DFT results

With GFN1-xTB (tight binding), we obtain for 4H-Si in P63/mmc a wavenumber of the lowest-lying optical phonon at the Brillouin zone centre (negative if imaginary) of 76.19 cm^-1. With PBE+D3, we obtain for a sheet of BiTeCl (-1.6% uniaxial strain along a shortest lattice vector) a wavenumber of the lowest-lying optical phonon at the Brillouin zone centre (negative if imaginary) of 96.53 cm^-1. Calculations on orthorhombic CoPt₂Si₆ in Immm, no. 71 with MACE-MPA-0 (machine-learned potential) yield a wavenumber of the lowest-lying optical phonon at the Brillouin zone centre (negative if imaginary) of 63.61 cm^-1. With r2SCAN+D3(BJ), we obtain for rhombohedral AgAlSSe in R3m, no. 160 (biaxially strained by +3% in the (0001) plane) a wavenumber of the lowest-lying optical phonon at the Brillouin zone centre (negative if imaginary) of 45.70 cm^-1. Calculations on PbGeO4 in Cmmm with MACE-MPA-0 (machine-learned potential) yield a wavenumber of the lowest-lying optical phonon at the Brillouin zone centre (negative if imaginary) of 93.01 cm^-1. Calculations on rhombohedral Ti₃Hf₂C₂N₃ in R3m, no. 160 with PET-OMat-S (machine-learned potential) yield a wavenumber of the lowest-lying optical phonon at the Brillouin zone centre (negative if imaginary) of 103.2 cm^-1. Calculations on alpha-nickel monosulfide in P6₃/mmc, no. 194 (biaxially strained by -2.4% in the (0001) plane) with r²SCAN yield a wavenumber of the lowest-lying optical phonon at the Brillouin zone centre (negative if imaginary) of 120.8 cm^-1. With GGA-PBEsol, we obtain for trigonal W₂Mo in P-3m1, no. 164 a wavenumber of the lowest-lying optical phonon at the Brillouin zone centre (negative if imaginary) of 159.6 cm^-1. Calculations on trigonal ordered Zr₀.₅Ti₀.₅S₂ in P-3m1, no. 164 (+3% (0001) biaxial strain, out-of-plane dimension fixed) with PBE+D3(BJ) yield a wavenumber of the lowest-lying optical phonon at the Brillouin zone centre (negative if imaginary) of -25.89 cm^-1. With PET-OMat-S (machine-learned potential), we obtain for monoclinic Cu₂TaCo₃ in Cm, no. 8 a wavenumber of the lowest-lying optical phonon at the Brillouin zone centre (negative if imaginary) of 85.61 cm^-1. With vdW-DF-cx, we obtain for trigonal MgCdSSe in P3m1, no. 156 (in the unit cell of MgZnSSe) a wavenumber of the lowest-lying optical phonon at the Brillouin zone centre (negative if imaginary) of 41.03 cm^-1. With GFN1-xTB (tight binding), we obtain for rhombohedral Ga₆AlP₃As₄ in R3m, no. 160 a wavenumber of the lowest-lying optical phonon at the Brillouin zone centre (negative if imaginary) of 31.13 cm^-1. Calculations on cubic CaCo₂Se₄ in Fd-3m, no. 227 with PET-OMAD-S (machine-learned potential) yield a wavenumber of the lowest-lying optical phonon at the Brillouin zone centre (negative if imaginary) of 69.76 cm^-1. With r²SCAN, we obtain for Cd2STe in P3m1 a wavenumber of the lowest-lying optical phonon at the Brillouin zone centre (negative if imaginary) of 32.24 cm^-1. With LDA, we obtain for tetragonal CsPbClBr₂ in P4/mmm, no. 123 a wavenumber of the lowest-lying optical phonon at the Brillouin zone centre (negative if imaginary) of -40.71 cm^-1. With r²SCAN, we obtain for orthorhombic HfTiZr₂O₈ in Immm, no. 71 (in the unit cell of HfTiGe₂O₈) a wavenumber of the lowest-lying optical phonon at the Brillouin zone centre (negative if imaginary) of -173.1 cm^-1.